DFT results

DFT (r2SCAN) run on MnPd4In3 (space group P4/mmm, #123) finished: calculated band gap = 0.00 eV
DFT (r2SCAN) run on Cs2Pb(CO3)2 (space group R-3m, #166) finished: formation energy = -1.69 eV/atom